Computed values

Within r2SCAN+rVV10, the reaction Al-O + H2O → Al-OH + H-O of one molecule with one Al-O bond in LaAlO3 glass (TS, typical Al–O bond of 1.78 Å, attacked Al: 4 O, leaving O: 2 Al, 1 La at 114°, 122° to the bond) (remark: a learned potential made the glass) is found to have an atoms-in-molecules (AIM) charge on the Al undergoing attack of 2.47 e, a Bader charge q(O) of the leaving atom of -1.54 e, a Bader charge of the molecule-derived O of -1.42 e and a Bader charge on the transferred H atom of 0.62 e.